Cs2MnF6 (P-3m1), +2% biaxial strain in the (0001) plane by PBEsol => maximum atom-resolved spin moment 2.700 Bohr magnetons, magnetocrystalline anisotropy per atom (positive favours an easy axis over an easy plane) 0.009 meV atom⁻¹, Ku 0.083 MJ/m³, orbital contribution to the magnetic moment of the most magnetic element -0.025 Bohr magnetons, energy relative to the unstrained structure 1.654 meV atom⁻¹, avg. in-plane stress (+ = tension) 1.063 GPa
RbAg2PS4 (I-42m) by PET-OMat-S (machine-learned potential) => frequency of the lowest Γ-point optical mode (negative values denote imaginary frequencies) 19.12 cm⁻¹